compound & symmetry & functional & result \\
\hline
Ca1 Cl6 Mg1 Pb1 & P-31c, No. 163 & r²SCAN+rVV10 & energy separation ΔE to the next valence band 0.42 eV \\
Bi5 O2 S5 & C2/m, No. 12 & r2SCAN & density of states at the Fermi level 0.22 per eV per atom \\
Ga1 K1 Si1 & P-6m2, No. 187 & r²SCAN shifted to the HSE06 gap & calculated E_onset − Eg 0.43 eV; direct absorption onset at α = 10 μm⁻¹ 1.02 eV; direct absorption coefficient at 589 nm 33 per μm; maximum theoretical PV efficiency for a 0.5-micrometer-thick absorber (direct absorption only) 12.0 % \\
Sc2Ni3PtGa2 & P3m1 & r2SCAN & enthalpy of formation -0.71 eV atom⁻¹ \\